r²SCAN+rVV10 gives the reaction BH3(g) → BH2* + H* (dissociative adsorption) at two neighbouring rebonded atoms at a step's foot (bare Si and bare Si) on clean silicon (001) 2×1 surface with SB steps of the rebonded type (periodic surface cell, 4.73 nm²) (remark: other bonds change too; the steps were kept buckled, though a level form with spins is lower in some methods) a zero-point correction to E_ads before reaction of 0.06 eV. r²SCAN+rVV10 gives the reaction O-H* + Zr(NMe2)4 → O-Zr(NMe2)3* + HNMe2 (first ligand exchange) on α-cristobalite SiO₂(101) terminated by 4.9 non-geminal single silanol groups per nm² (periodic surface cell, 1.63 nm²) a zero-point correction to E_ads before reaction of 0.03 eV and a zero-point energy correction to the reaction energy from the separated reactants to the separated products of 0.03 eV.